With r2SCAN+rVV10, we obtain for GeAtBr (P3m1) a closest Ge–Br contact distance of 2.86 Å and a closest Ge–At contact distance of 3.04 Å.